Computed values

α-cristobalite SiO2(101) surface with a single-silanol density of 4.9 nm⁻², reaction O-V(NMe2)3* → O-V(NMe2)(NMeCH2)* + HNMe2 (hydrogen transfer between ligands; following O-H* + V(NMe2)4 → O-V(NMe2)3* + HNMe2; the grafted V is bonded to one O of the surface), lateral cell area of 1.63 nm² by ωB97M-V//r2SCAN+rVV10 (remark: not checked against measurements; the reference surface isn't in its lowest form) -> reaction barrier referenced to the starting point of the path 1.80 eV, reverse reaction barrier relative to the adsorbed product state 1.28 eV, Ea,overall incl. desorption (largest energy increase from any state to a later one) 1.80 eV
amorphous Si3N4 surface with 4.3 F/nm² and 4.3 NH/nm², etch step (*N)SiF3 + H(g) → *N• + SiHF3(g) (H• breaking the last Si-N back bond, from the Si side; once the site has reacted with 2 HF), one Si whose initial neighbour distances are F 1.57, F 1.58, F 1.58, N 1.67 Å, with the 1.67 Å bond the one that breaks, in a 1.16 nm² cell by RPBE//r2SCAN+rVV10 (remark: r2SCAN+rVV10 missed its lab check on barriers; any barrier to the etchant's arrival is left out; its edge-sharing tetrahedra may be unusually reactive; no saddle was found; one patch of a glass that a learned potential made; one site of one small amorphous model; semilocal DFT tends to lower or remove radicals' barriers; the surface is metastable, as it has a lower form) -> forward barrier from the adsorbed state 0.17 eV, effective activation energy Ea,eff (largest rise from any state to any subsequent state, desorption included) 0.34 eV
H-terminated InN(0001) apart from the reaction site, reaction OH* + H* → H2O(g) (recombinative desorption) at two neighbouring top atoms (In-OH and In-H), 0.75 ML H coverage, 1.30 nm² surface cell by rev-vdW-DF2//r2SCAN+rVV10 (remark: r2SCAN+rVV10 missed its lab check on barriers; the surface rearranged as it relaxed) -> barrier height 1.03 eV, Ea,overall incl. desorption (largest energy increase from any state to a later one) 1.03 eV
fluorinated anatase TiO2(101), with 5.2 terminal F and 5.2 bridging F per nm², etch step *TiF2 + *O + HF(g) + H2O(g) → *TiF2-F + *O-H + H2O(g), where F is shared with Ti (HF splitting its H-F bond over TiF2 and O, with H2O as the proton's relay), A = 1.16 nm² per surface cell by rev-vdW-DF2//r2SCAN+rVV10 (remark: not checked against measurements; a higher saddle may lie on the way; the saddle covers only a later part of the step) -> activation energy Ea, referenced to the adsorbed state 0.75 eV, energy of the TS referenced to the separated reactants 0.00 eV, Ea,overall (largest rise from any state to a later one, incl. desorption) 1.39 eV
hydroxylated monoclinic HfO2(-111), with 2.3 terminal OH and 2.3 bridging OH per nm², reaction OH* + N2H4 → NHNH2* + H2O (surface group's replacement), lateral cell size 1.31 nm² by RPBE//r2SCAN+rVV10 (remark: not checked against measurements; the barrier may be largely the molecule's release from another site) -> forward barrier from the adsorbed state 1.05 eV, E(TS) − E(separated reactants) 0.20 eV, reverse barrier height measured from the adsorbed product state 0.27 eV, overall ΔE‡ including the desorption step (greatest rise from any state to any that follows it) 1.06 eV
Ge(100)-(2×1), with one H on each dimer atom, etch step (*Ge)2(*GeH)GeBr + HF(g) → (*Ge)2GeBrF + *GeH2 (HF breaking the Ge-Ge dimer bond), 1.28 nm² cell by r2SCAN+rVV10 (remark: this method missed its lab check on barriers) -> forward barrier from the adsorbed state 1.57 eV, ΔE‡ measured from the separated reactants 1.20 eV, reverse barrier height 1.59 eV
amorphous-phase Y2Si2O7, reaction Si-O + NH3 → Si-NH2 + H-O of one molecule with one Si-O bond, attack at the Si of one SiO4 unit, 1.67 Å bond taken as typical, leaving O shared by 2 Si with a bridging angle of 123° by rev-vdW-DF2 on r2SCAN+rVV10 geometries (remark: barely checked against measurements; a learned potential made the glass; other bonds change too; probably about 0.2 eV too low, to judge by coupled cluster on molecules; the search is unsure in glasses with a metal; includes the molecule's move from another atom, where it may react more easily) -> ΔE‡ relative to the molecule's lowest minimum beside the bond 0.42 eV
tetragonal SrTiO3(001) exposing a bare SrO surface plane, etch step SF4(g) → F (on 2 Sr) + F (on 3 Sr and 1 Ti) + SF2 (on 2 O and 2 Sr), with the surface's Ti-O, Sr-O and Sr-O parted (SF4 breaking its S-F bond), A = 1.21 nm² per surface cell by r2SCAN+rVV10 (remark: not checked against measurements; the path starts from an adduct; the saddle covers only a later part of the step) -> activation energy referenced to the starting configuration of the path 0.02 eV, energy of the TS referenced to the separated reactants -2.88 eV
amorphous ZrF4 model, ligand transfer F* + AlCl(CH3)2 → Cl* + AlF(CH3)2, which hands Cl to a top Zr atom (originally bonded to 6 F), A = 1.39 nm² per surface cell by r2SCAN+rVV10 (remark: this method missed its lab check on barriers; a higher saddle may lie on the way; a lower path may exist; one site of one small amorphous model) -> activation energy Ea, referenced to the adsorbed state 0.53 eV, energy of the TS referenced to the separated reactants -1.11 eV, activation energy of the reverse reaction, measured from the adsorbed products 0.46 eV
hydroxylated hexagonal La2O3(0001) at a coverage of 10.0 OH per nm², reaction O-ZrCl3* + H2O → O-ZrCl2(OH)* + HCl (co-reactant's ligand exchange; following O-H* + ZrCl4 → O-ZrCl3* + HCl; the grafted Zr is bonded to one O and two OH of the surface), lateral cell area of 1.20 nm² by ωB97M-V//r2SCAN+rVV10 (remark: r2SCAN+rVV10 missed its lab check on barriers; the barrier may be largely the molecule's release from another site) -> Ea (relative to the adsorbed state) 1.03 eV, apparent barrier referenced to separated reactants 0.14 eV, reverse barrier relative to an intermediate state 0.11 eV, Ea,overall incl. desorption (largest energy increase from any state to a later one) 1.50 eV
clean GaSb(110), reaction Ga(CH3)3(g) → Ga(CH3)2* + CH3* (dissociative adsorption; Ga(CH3)2 goes to the Sb atom and CH3 to the Ga atom) at two bonded surface atoms (bare Ga and bare Sb), 1.58 nm² cell by RPBE//r2SCAN+rVV10 (remark: r2SCAN+rVV10 missed its lab check on barriers) -> Ea (relative to the adsorbed state) 0.30 eV, apparent barrier referenced to separated reactants 0.49 eV, activation energy of the reverse reaction 0.53 eV, overall activation energy, largest rise from any state to a later one 0.49 eV
AlN(10-10) clean surface, reaction NH3(g) → NH2* + H* (dissociative adsorption; NH2 goes to the Al atom and H to the N atom) at two top atoms that face each other across a trough (bare Al and bare N), lateral cell area of 1.23 nm² by r2SCAN+rVV10 (remark: this method missed its lab check on barriers) -> Ea (relative to the adsorbed state) 0.14 eV, apparent barrier referenced to separated reactants -1.81 eV, activation energy of the reverse reaction 0.28 eV
GaF3(01-12) at its fivefold site, ligand transfer F* + SiCl(CH3)3 → Cl* + SiF(CH3)3, which hands Cl to a top Ga atom (originally bonded to 5 F), A = 2.01 nm² per surface cell by ωB97M-V//r2SCAN+rVV10 (remark: r2SCAN+rVV10 missed its lab check on barriers; a lower path may exist) -> activation energy Ea, referenced to the adsorbed state 0.56 eV, energy of the TS referenced to the separated reactants -0.66 eV, activation energy of the reverse reaction, measured from the adsorbed products 0.89 eV
(10-10) surface of GaN with one NH2 group on each outermost gallium atom and one hydrogen atom on each outermost nitrogen atom, reaction NH2* + HCOOH → O2CH* + NH3 (surface group's replacement), lateral cell size 0.99 nm² by rev-vdW-DF2//r2SCAN+rVV10 (remark: not checked against measurements; a barrierless path may exist; a higher saddle may lie on the way; the saddle covers only a later part of the step) -> forward energy barrier from the beginning of the minimum-energy path 0.91 eV, E(TS) − E(separated reactants) -0.32 eV
bare Pt(111), reaction NH3 → NH2* + H* (dissociative adsorption), 1.07 nm² cell by r2SCAN+rVV10 (remark: this method missed its lab check on barriers; its electronic state is in doubt) -> Ea (relative to the adsorbed state) 1.41 eV, apparent barrier referenced to separated reactants 0.10 eV, activation energy of the reverse reaction 0.18 eV
hydroxylated α-Al2O3(0001) slab carrying 15.3 bridging OH groups per square nanometre, reaction O-H* + SiH3Cl → O-SiH3* + HCl (first ligand exchange), lateral cell size 1.37 nm² by RPBE//r2SCAN+rVV10 (remark: r2SCAN+rVV10 missed its lab check on barriers) -> forward barrier from the adsorbed state 0.96 eV, E(TS) − E(separated reactants) 1.09 eV, overall ΔE‡ including the desorption step (greatest rise from any state to any that follows it) 1.09 eV
amorphous-phase Si2N2O, reaction Si-N + CH3OH → Si-OCH3 + H-N of one molecule with one Si-N bond, a single 1.69 Å bond taken as typical, Si under attack has 1 Si–O and 3 Si–N bonds, leaving N bridges 3 Si with angles of 90° and 156° to the attacked bond by rev-vdW-DF2 on r2SCAN+rVV10 geometries (remark: barely checked against measurements; a learned potential made the glass; other bonds change too; probably about 0.2 eV too low, to judge by coupled cluster on molecules; includes the molecule's move from another atom, where it may react more easily; the attacked bond doesn't fully break) -> ΔE‡ relative to the molecule's lowest minimum beside the bond 1.57 eV
bare Si0.5Ge0.5(100) with buckled dimers (p(2×2)), etch step (*Ge)2(*SiCl)GeCl → (*Ge)2GeCl2 + *Si (Cl moving from its neighbour; once the site has reacted with 1 Cl2), 1.22 nm² slab model by RPBE//r2SCAN+rVV10 (remark: r2SCAN+rVV10 missed its lab check on barriers; one random arrangement of the alloy) -> ΔE‡ 2.04 eV
MgCl2(10-14) surface, ligand transfer Cl* + CH3COOH → CH3COO* + HCl, which hands CH3COO to a top Mg atom (originally bonded to 5 Cl), A = 1.56 nm² per surface cell by r2SCAN+rVV10 (remark: this method missed its lab check on barriers) -> activation energy Ea, referenced to the adsorbed state 0.79 eV, energy of the TS referenced to the separated reactants -0.37 eV, activation energy of the reverse reaction, measured from the adsorbed products 0.01 eV, Ea,overall (largest rise from any state to a later one, incl. desorption) 1.16 eV
4H-SiC(0001), with one OH on each top Si atom, reaction O-H* + Ti(NMe2)4 → O-Ti(NMe2)3* + HNMe2 (first ligand exchange), 0.98 nm² cell by HSE06-D3(BJ)//r2SCAN+rVV10 (remark: r2SCAN+rVV10 missed its lab check on barriers; on the hexagonally stacked one of this polytype's two terraces) -> Ea (relative to the adsorbed state) 0.23 eV, apparent barrier referenced to separated reactants -0.51 eV, reverse reaction barrier relative to the adsorbed product state 0.17 eV
adsorbate-free Ni(111), etch step SF6(g) → 3 F (each on 1 Ni) + SF3 (near the surface, with no covalent bond to it), where the SF3 is held as a cation (SF6 breaking its S-F bond), A = 0.83 nm² per surface cell by rev-vdW-DF2//r2SCAN+rVV10 (remark: not checked against measurements) -> activation energy Ea, referenced to the adsorbed state 0.31 eV, energy of the TS referenced to the separated reactants 0.14 eV, activation energy of the reverse reaction 2.03 eV, overall energy barrier (largest energy rise from any state to any later state) 0.31 eV
CuCl(110), ligand transfer Cl* + HCOOH → HCOO* + HCl, which hands HCOO to a top Cu atom (originally bonded to 3 Cl), 1.60 nm² cell by HSE06-D3(BJ)//r2SCAN+rVV10 (remark: r2SCAN+rVV10 missed its lab check on barriers; a lower path may exist; the whole slab distorted, so it may not be the real surface) -> activation energy Ea, referenced to the adsorbed state 1.46 eV, energy of the TS referenced to the separated reactants 0.97 eV, activation energy of the reverse reaction, measured from the adsorbed products 0.42 eV
clean (0001) surface of Co, reaction WCl4* → WCl3* + Cl* (further dissociation; following WCl5 → WCl4* + Cl*; the grafted W is bonded to four Co of the surface), lateral cell area of 0.84 nm² by rev-vdW-DF2//r2SCAN+rVV10 (remark: not checked against measurements) -> barrier height 0.21 eV, reverse activation energy, taken as the largest rise from a minimum to a saddle point 0.39 eV
Ta(110) with a terrace Cl density of 0.8 per nm², etch step *TaCl2 + *Cl → TaCl3(g) (the Ta is an adatom, and takes Cl from the terrace), A = 1.23 nm² per surface cell by rev-vdW-DF2//r2SCAN+rVV10 (remark: not checked against measurements; a higher saddle may lie on the way; the saddle may be that of another motion) -> activation energy barrier 0.72 eV, Ea,overall (largest rise from any state to a later one, incl. desorption) 5.31 eV